Calculated properties

crystal  space group  case  functional  remark  result
2H-AgGaO2  P63/mmc  holes  r2SCAN + spin-orbit coupling  The undoped crystal's own electrons and holes change the coefficient by 10 μV/K or more up to 10¹⁸ per cm³ at 900 K, and the second set's often at heavier doping and lower temperature too. Those values hang on the gap, and on giving electrons and holes the same relaxation time. r2SCAN usually makes a gap too narrow. HSE06 gives these bands a gap of 2.05 eV  highest power factor over relaxation time (300 K) 48 ×10¹⁰ W/(m K² s); highest power factor over relaxation time (600 K) 87 ×10¹⁰ W/(m K² s); highest power factor over relaxation time (900 K) 110 ×10¹⁰ W/(m K² s)
alpha-VO(TeO3)  -  T/K = 600  r2SCAN+U  -  lattice thermal conductivity within one 100 nm grain (a) 3.0 W/(m K); lattice thermal conductivity within one 100 nm grain (b) 2.6 W/(m K); lattice thermal conductivity within one 100 nm grain (c) 2.9 W/(m K)
Ca2ZrS4  #55  T/K = 300  r2SCAN  -  frequency below which heat is carried (50%) 59 cm-1; frequency below which heat is carried (90%) 186 cm-1
LiCaSb  Pnma  -  HSE06 + spin-orbit coupling  -  undoped Seebeck coefficient with scattering by density of states (600 K) 786 μV/K; undoped Seebeck coefficient with scattering by density of states (900 K) 519 μV/K
Sr2Re6S11  #167  T/K = 300  r2SCAN  -  lattice thermal conductivity (a) 1.6 W/(m K); lattice thermal conductivity (b) 1.6 W/(m K); lattice thermal conductivity (c) 2.8 W/(m K)
CuNiCoF6  #15  -  r2SCAN+U  -  nearest neighbours (Cu–F) 1.95 Å; nearest neighbours (Co–F) 1.97 Å; nearest neighbours (Ni–F) 1.97 Å
VP2O7  #43  -  r2SCAN+U  -  mean phonon frequency (V) 342 cm-1; mean phonon frequency (P) 651 cm-1; mean phonon frequency (O) 527 cm-1
BaMg2(PO4)2  #148  T/K = 600  r2SCAN  -  median speed (heat carriers along the best direction) 2.3 km/s; median lifetime (heat carriers along the best direction) 0.90 ps